Calculated properties

Ga₂InAs₃ (100) surface [C2, monoclinic], 12.3 Å thick by DFT-HSE06 -> ionization potential 5.25 eV
ZnYSbO (100) surface [P4/nmm, tetragonal], 8.1 Å thick by DFT-HSE06 -> ionization potential 3.32 eV
silver cadmium iodide (101) surface [I4̄2m, tetragonal], 17.0 Å thick by TASK -> ionization potential 6.37 eV
InKCs₂Cl₆ (110) surface [Fm3̄m, cubic], 15.4 Å thick by optB86b-vdW -> ionization potential 6.65 eV
ZrLiCsF₆ (112̄0) surface [P312, trigonal], 5.5 Å thick by DFT-HSE06 -> ionization potential 10.54 eV
magnesium orthosilicate (001) surface [Fddd, orthorhombic], 10.8 Å thick by DFT-PBEsol -> ionization potential 6.85 eV
MgBaAsH (112̄0) surface [P3m1, trigonal], 4.5 Å thick by DFT-HSE06 -> ionization potential 3.87 eV
SrSiAs2O8 [C2/m], (100) surface, 3.9 Å film by r2SCAN+D4 -> ionization potential 6.30 eV
Ag₂KSbSe₄ (100) surface [I4̄2m, tetragonal], 14.0 Å thick by DFT-r2SCAN -> ionization potential 4.96 eV
Sb₆S₂Se₂Te₅ [C2/m, monoclinic], sheet, 1L by GAM -> ionization potential 4.92 eV
AlCoCl₆, Rh incorporated on the Co sublattice in a sheet, sublattice concentration 1/4 by r2SCAN+rVV10 -> ionization potential 7.33 eV
SnCd₂S₂Se (112̄0) surface [P3m1, trigonal], 4.0 Å thick by DFT-HSE06 -> ionization potential 6.04 eV
CuScOS (100) surface [P4/nmm, tetragonal], 14.4 Å thick by DFT-HSE06 (remark: doubtful: the cells may differ in a second way, such as a distortion that only some of them made, so their differences needn't come from the stated change) -> ionization potential 4.69 eV
stannous bromide [P3̄m1, trigonal], sheet, 1L by MS-PBEl -> ionization potential 6.47 eV
silver aluminium telluride, (010) film, ~9 Å thick ({110} of the parent cubic lattice), outermost Te replaced by S by DFT-r2SCAN -> ionization potential 5.94 eV
ThOI₂ [R3m, rhombohedral], sheet, 1L by TASK -> ionization potential 6.18 eV
SnGe4S2Se3 [R3m], (11-20) surface, 3.9 Å film by DFT (LDA) -> ionization potential 5.09 eV
Cd3S2Se [Cc], (010) surface, 3.6 Å film by BLYP+D3 -> ionization potential 5.41 eV
Pb2SnSTe2 [P3m1], (11-20) surface, 4.4 Å film by DFT-PBEsol -> ionization potential 4.76 eV
CaSb2F12, sheet by HISS -> ionization potential 13.49 eV
Rb2NaMnH6 [P-3m1], (11-20) surface, 5.9 Å film by rev-vdW-DF2 -> ionization potential 2.18 eV
AgV₂O₆ (100) surface [P1̄, triclinic], 3.5 Å thick by HISS -> ionization potential 8.10 eV
ZnRbP (112̄0) surface [P6₃/mmc, hexagonal], 6.1 Å thick by DFT-PBEsol -> ionization potential 3.73 eV
PbMgSSe (112̄0) surface [P6̄m2, hexagonal], 4.0 Å thick by SCAN -> ionization potential 5.58 eV